Calculations on the Si PKA in SiO2 (silica) (180-atom α-quartz-type supercell at 0 K, 35.7 eV transferred to a primary knock-on atom with 4 bonded O neighbors, impulse tilted approx. 3° from [11-20] and 56° from the direction toward one of them, Si atom at forward distance 4.9 Å and perpendicular distance 0.3 Å, individual trajectory) with r2SCAN molecular dynamics yield a number of O lattice sites left unoccupied of 0.00, a number of Si lattice sites left unoccupied of 0.00, a final count of defect atoms (interstitials + shifted atoms + antisites) of 6, a like-atom replacement count of 0.00 and a final PKA displacement of 1.5 Å.